Calculated properties

With r²SCAN+U, we obtain for cubic Mo2ZnO4 in No. 227 a volume of 12.0 Å³/atom. With r2SCAN, we obtain for tetragonal AuFe in No. 123 a shear modulus μ of 49 GPa and a modulus of elasticity in tension of 134 GPa.